rev-vdW-DF2//r2SCAN+rVV10 predicts that HfCp(NMe2)3 adsorbed on amorphous HfO2 with 6.7 OH per nm² (coverage 0.84 per nm², intact) (remark: not checked against measurements; one small patch, and a learned potential made the glass; at best metastable, as a reacted form is lower in r2SCAN+rVV10; a bond of the surface opens) has an adsorption energy (negative if bound) of -1.25 eV.